Computed values

Task: estimate the PBE+D3 result for CuGaO$_{2}$ [P3m1, #156].
Answer: net moment 0.05 μB/atom

Q: What does DFT-r2SCAN give for AgSbVO$_{4}$ [P4$_{3}$22, #95]?
A: The calculated gap between filled and empty bands at the mesh's k-points, which can be wider than the band gap (0 if under 0.1 eV) is 0.00 eV.